DFT results

## (311) Mg6O8Ti surface (Fm-3m, no. 225)
r2SCAN meta-GGA results
remark: may be polar
surface energy γ: 2.04 J/m²